First-principles data

Task: estimate the GGA-PBE result for AlIn3Sb4 in P-43m.
Answer: formation energy referenced to the F-43m phases of AlSb and InSb 7.864 meV atom⁻¹